DFT results

ZnAg2SiO4 (space group I-4, no. 82) by r²SCAN -> rms displacement at 298 K (O, c) 0.126 Å, rms displacement at 298 K (O, perpendicular to c) 0.114 Å
TaAlBa2O6 (space group Fm-3m, no. 225), electron carriers by r²SCAN + spin-orbit coupling -> highest power factor over relaxation time (300 K) 15 ×10¹⁰ W/(m K² s), highest power factor over relaxation time (600 K) 42 ×10¹⁰ W/(m K² s), highest power factor over relaxation time (900 K) 62 ×10¹⁰ W/(m K² s)